Calculated properties

PBEsol predicts that the (001) surface of CdCl2 (Pnnm) (7.8 Å film) has a VBM depth below vacuum of 7.71 eV.